Calculated properties

Compound; Symmetry; Case; Theory; Result
C1 N3 Nb1 Ti3; P3m1; -; r²SCAN+D3(BJ)-ATM; formation energy per atom -1.3 eV per atom
A15 Nb3Sn; Pm-3n; +2% uniaxial strain along [111]; DFT-PBEsol; lowest optical-branch frequency at the BZ center (negative for an imaginary mode) 89.06 cm^-1
Al3 Ir2 Mn1; P4/mmm; -; DFT-PBEsol; formation energy per atom -0.7 eV per atom
Hf3TaAs; Pm-3m; -; vdW-DF; density of states within about 0.2 eV of the Fermi energy 0.781 states/eV per atom
Li2HfZnIn2; I4mm; -; DFT-r2SCAN; V/N 18 Å³/atom
C1 Ge3 Si2 Sn2; Pmm2; -; PET-OMat-S (machine-learned potential); V/N 22 Å³/atom
Cd3 S1 Se2; P31m; -; r²SCAN0; calculated electronic band gap 2.6 eV
2H-NbSe2; P63/mmc; -; r²SCAN+SOC; density of states within about 0.2 eV of the Fermi energy 0.916 states/eV per atom